Hf3Au2Al (space group Fd-3m), relaxed using the r2SCAN functional
functional: PBEsol + Boltzmann transport with a constant relaxation time
remark: the same calculation in r2SCAN missed its lab check on Hall coefficients for a constant mean free path
ordinary low-field Hall coefficient RH at 295 K (negative for electrons): 12.1 ×10⁻¹⁰ m³/C

interstitial N at the asymmetric 52.2° grain boundary (3 -4 0)/(2 -11 10) (Σ75) in bcc Mo, site ranked 2 of 147 from the most stable by a learned potential, 0.67 solute atoms per nm²
functional: RPBE
remark: not checked against measurements
E_seg relative to the most stable site in bulk Mo (negative if bound): -1.88 eV

gas-phase silylation reaction TiF4 + Si2Cl6 → Ti(SiCl3)F3 + SiCl3F
functional: ωB97X-D3(BJ)
distance between the newly bonded Ti and Si atoms in the first product: 2.53 Å
Mayer bond order of the new Ti-Si bond in the first product: 0.92
Hirshfeld atomic charge of titanium in product 1: 0.65 e
length of the new silicon–fluorine bond in the second reaction product: 1.58 Å
second-product Mayer bond order for the newly created Si–F bond: 1.18
Hirshfeld charge at the Si center of the second product: 0.42 e

thermal ALD of Al3Ti on Al-terminated Al3Ti(110) using Ti(CH3)Cl3 followed by AlH3(N(CH3)3), doses: 10 Pa for 2 s then 100 Pa for 10 s, with 5 s purges
functional: a mean-field microkinetic model on rev-vdW-DF2 (worse than guessing on published processes)
remark: this model missed its lab check; the model has no sink for the precursor's carbon, so any that stays limits growth; some by-products' volatility is assumed; saturation is unsure, as dense layers rebuild the surface; the cycles deposit an excess of the co-reactant's metal, off the film's composition, with solid AlN favoured; the amount may depend on the film's assumed reach; the co-reactant alone keeps depositing its own metal
net per-cycle Al growth at 300 °C: 1.2e+07 atoms/nm²
net per-cycle Ti growth at 300 °C: 5.8 atoms/nm²
net per-cycle Al growth at 400 °C: 2.6e+06 atoms/nm²
net per-cycle Ti growth at 400 °C: 8.1 atoms/nm²

hydroxyl-covered monoclinic HfO2(-111) with OH densities of 2.3 nm⁻² (terminal) and 2.3 nm⁻² (bridging), surface Hf atom (bonded to 6 O, and to O of the adsorbate; 1.6 Å below the adsorbate-free surface's top heavy atom) beside intact adsorbed (3-aminopropyl)triethoxysilane, adsorbate coverage of 0.76 per nm²
functional: PBEsol ΔSCF on r2SCAN+rVV10 geometries
remark: its lab check passed, but had no case like this; partly dissociated, with a bond stretched by over 18%; its calibration, in a metal, may not carry over; a bond of the surface opens; less sure for a transition metal in a compound
BE(Hf 4f7/2) relative to E_vac of the surface prior to adsorption (single-line experimental calibration): 20.83 eV

atomistic model 4 of SiO2 on the basal planes of 4H-SiC, C dangling bond (backed by three Si, a C adatom on the hollow site) (charge +1; 0.3 Å into the amorphous SiO2 from the interface at the Si face (0001) of 4H-SiC; nearest its centre are C at 0.0 Å, Si at 2.0 Å and Si at 2.0 Å) in a stack
functional: PBEsol on HSE06 geometries
remark: atoms' shifts narrowly missed their lab check; one small model of the interface
initial-state contribution to the defect-induced O 1s binding-energy shift ΔEB of an individual atom 3.6 Å from the defect center (algebraically higher of 2 distinct shifts at that distance): 0.36 eV
defect-induced O 1s core-level binding energy shift (initial-state approximation, single atom at 3.7 Å from the defect centre, lower-valued of 2 groups there): 0.28 eV
initial-state contribution to the defect-induced O 1s binding-energy shift ΔEB of an individual atom 3.7 Å from the defect center (algebraically higher of 2 distinct shifts at that distance): 0.41 eV
defect-induced Si 2p core-level binding energy shift (initial-state approximation, single atom at 3.7 Å from the defect centre, lower-valued of 2 groups there): 0.21 eV
initial-state contribution to the defect-induced Si 2p binding-energy shift ΔEB of an individual atom 3.7 Å from the defect center (algebraically higher of 2 distinct shifts at that distance): 0.48 eV
defect-induced initial-state Si 2p binding-energy shift averaged over 2 atoms 3.8 Å from the defect center: 0.48 eV

gaseous TaMe3⁺, doublet, cation of: trimethyltantalum
functional: ωB97X-D3(BJ)
Hirshfeld charge q(Ta): 0.91 e
charge per CH3 ligand (Hirshfeld): 0.03 e
integrated spin density on the Ta atom (Hirshfeld partitioning): 0.95
Hirshfeld spin population ρ_spin of each coordinated methyl group: 0.02

Sb–Ba pair (neutral atoms, isolated), lowest electronic state found, relative to the separated-atom limit
functional: scalar-relativistic r2SCAN
remark: not checked against measurements
pair interaction energy at an interatomic distance of 1.4 Å: 73.71 eV
pair interaction energy at an interatomic distance of 1.5 Å: 51.87 eV
pair interaction energy at an interatomic distance of 1.6 Å: 36.25 eV
pair interaction energy at an interatomic distance of 1.8 Å: 17.12 eV
pair interaction energy at an interatomic distance of 2 Å: 7.360 eV
pair interaction energy at an interatomic distance of 2.2 Å: 2.262 eV

Si(100)(2×1) with two H atoms per dimer (one on each Si), etch step (*Si)2(*SiH)SiF + HF(g) + H2O(g) → (*Si)(*SiH)SiF2 + *SiH + H2O(g) (HF breaking the Si-Si back bond, with H2O as the proton's relay; biaxially strained by +2%), simulation cell of 1.23 nm²
functional: RPBE//r2SCAN+rVV10
remark: r2SCAN+rVV10 missed its lab check on barriers; a higher saddle may lie on the way; the saddle covers only part of the step
Ea (from the adsorbed state): 1.53 eV
E(TS) − E(separated reactants): 1.19 eV
reverse barrier height measured from the adsorbed product state: 1.57 eV

atomic Rh adsorbed on the Al-terminated (210) facet of RhAl (structure type CsCl), bulk-terminated, minimum-surface-energy termination
functional: PBEsol
remark: the same calculation in r2SCAN missed its lab check on pure metals' adatoms; a lower path may exist
migration barrier across [001]: 2.58 eV
sum of formation and migration energies for diffusion across [001], stoichiometric composition at 300 °C: 3.26 eV

bare W(110) surface versus an amorphous Si3N4 surface with 4.3 NH2 per nm² and 4.3 NH per nm², initial uptake of WCl5 after the inhibitor bis(dimethylamino)dimethylsilane (100 Pa; a full layer wherever it stays), precursor gas at 10 Pa
functional: transition-state theory on optB88-vdW//r2SCAN+rVV10 (no better than guessing on published processes)
remark: r2SCAN+rVV10 missed its lab check on sticking probabilities; first steps on ideal surfaces, not a film's selectivity; one patch of a glass that a learned potential made; the slab has a lower form; this approach missed its lab check on selectivity; uptake on W(110) is rough
log10 of the relative uptake rate on W(110) versus Si3N4 at 250 °C: 0.0
log10 of the relative uptake rate on W(110) versus Si3N4 at 400 °C: 0.0
log10 of the relative uptake rate on W(110) versus Si3N4 at 550 °C: 0.0

β-Si3N4, interstitial oxygen atom, charge -1, spin 1/2, about Cs symmetry, nucleus: Si with 4 N at 1.72 to 1.74 Å, 2.82 Å from the atom with the most spin, mean of 2 alike
functional: DD-PBE0 on HSE06 geometries
remark: this charge is never the stable one; the isotropic part lacks core polarization
A_iso(²⁹Si): 2.46 MHz
silicon-29 dipolar hyperfine coupling constant (A∥ − A_iso)/2: -0.82 MHz

SiGe (space group F-43m) doped with 2.2×10²⁰ cm⁻³ Sb occupying 0.926% of the Si sublattice, ordered alloy phase, periodic dopants in the neutral charge state, undoped r2SCAN lattice vectors, spin-orbit effects omitted
functional: TASK on r2SCAN geometries
remark: the same calculation in HSE06 missed its lab check
Fermi level position with respect to the valence band edge (EF − Ev): 1.194 eV
electron optical effective mass: 0.315 m_0
unscreened free-carrier plasma energy: 0.975 eV

Y4PtGa12 (space group Im-3m), relaxed using the r2SCAN functional
functional: LAK
ρλ at constant λ: 27.9 ×10⁻¹⁶ Ω m²

amorphous multicomponent oxide with In, Ga and Zn cations in a mole ratio of 1:3:2, H atom (neighbours Zn at 1.57 Å (which has 3 O); nearest O at 2.73 and 2.95 Å) at an O vacancy holding one H (charge -1; as H on metal; the missing O was bonded to 1 In, 1 Ga and 1 Zn; nearest metals Zn at 1.8 Å, In at 2.3 Å, Ga at 2.8 Å, Zn at 3.2 Å and Ga at 3.5 Å)
functional: r2SCAN
remark: such values missed their lab check, which had only other elements; a learned potential made the glass; metals trap two of the electrons, and in HSE06 such forms are almost never as stable as charge +1; includes a lasting rearrangement of the glass
NQCC C_Q for ²H: 0.065 MHz
EFG asymmetry parameter η: 0.10

low-density a-InGaZnO4 (ρ = 5.53 g/cm³), O atom (bonded to 3 In and 1 Zn; 3.86 Å from the defect) at an O vacancy holding one H (charge +1; as H on metal; the missing O was bonded to 4 In; nearest metals In at 2.2 Å, In at 2.3 Å, In at 2.5 Å, In at 2.5 Å and Ga at 3.5 Å)
functional: r2SCAN
remark: not checked against measurements; a learned potential made the glass; without the cell's charged background, about 0.2 eV higher per unit of positive charge; with the core hole its sign may differ
initial-state chemical shift of the O 1s binding energy from its mean in the defect-free film: 0.71 eV
initial-state contribution to the O 1s binding energy shift, referenced to the same atom with no defect present: 0.31 eV

gaseous RhMe(CO)2, name: dicarbonyl(methyl)rhodium
functional: ωB97M-V//ωB97X-D3(BJ)
rms radius of the added electron's orbital at the anion equilibrium geometry: 1.9 Å

aqueous-phase Si–Cl scission of Si(OH)3-Cl by the OH⁻ ion, 3 extra explicit H2O, [etchant] = 1 M, direct route, no adduct
functional: PBE0-D3(BJ)/SMD//B3LYP-D4
remark: this method missed its lab check
Gibbs energy of activation at 25 °C taken as the largest increase from the reactants or any preceding minimum: 45.8 kJ/mol
log₁₀(k_TST/s⁻¹) per bond (25 °C, [etchant] = 1 M): 4.8

dissociation of adsorbed HI into adsorbed H and I on Ni/Si-terminated NiSi(111)
functional: RPBE//rev-vdW-DF2
remark: not checked against measurements
reaction energy relative to isolated adsorbed species, without coadsorbate interactions: -1.88 eV

(2×2)-O_fcc/Ir(111) at θ_O = 0.25, surface Ir atom (bonded to 9 Ir, and to C and Co of the adsorbate; 1.1 Å below the adsorbate-free surface's top heavy atom; one of 2 alike) beside reacted dicobalt hexacarbonyl tert-butylacetylene (split into C10H10Co2O4 (on Ir), CO (on Ir and O) and CO2 (with O from the slab, with no bond to the surface)), adsorbate coverage of 0.98 per nm²
functional: r2SCAN on r2SCAN+rVV10 geometries
remark: other products may be lower
ground-state QTAIM charge of Ir: 0.04 e
final-state partial charge on Ir from Bader analysis, including the charge of the core hole: -0.13 e

hydroxylated α-cristobalite SiO2(101) (single silanols, 4.9 OH/nm²), band of the Si-O stretch of O bonded to Mo and Si (mixed with the Mo-O stretch of O bonded to Mo and Si; motion of the slab's own bonds; one mode per cell) at the reacting site after the step O-H* + MoOCl4 → O-MoOCl3* + HCl, in-plane cell area of 1.6 nm²
functional: rev-vdW-DF2
remark: such values missed their lab check in r2SCAN+rVV10; the product may have lower forms
harmonic vibrational wavenumber ν̃: 935 cm-1

monoclinic ZrO2, oxygen–titanium defect pair (O_i–Ti_Zr), charge state 0, C1 symmetry
functional: r2SCAN
remark: the structure may be metastable in r2SCAN
oxygen–oxygen bond distance in the defect centre: 1.470 Å
total spin magnetic moment: 0 Bohr magnetons

Ta3N5 (space group Cmcm), Cl on N's site, on the 8f site with 3 Ta neighbours at a mean 2.01 Å
functional: r2SCAN
shortest Cl–Ta bond length, q = +2: 2.45 Å
off-center distance of the Cl dopant, charge state +2: 0.91 Å

fluorinated (111)-oriented slab of bixbyite In2O3 with 3.4 × 10¹⁴ fluorine atoms per cm², reaction In* + 3 F* + 3 Si(CH3)3(OCH3)(g) → In vacancy + In(OCH3)3(g) + 3 SiF(CH3)3(g) at a top In atom (originally bonded to 3 O and 3 F), surface area of 1.78 nm² per cell
functional: RPBE//r2SCAN+rVV10
remark: r2SCAN+rVV10 missed its lab check on which materials etch
overall reaction energy per removed atom: 3.19 eV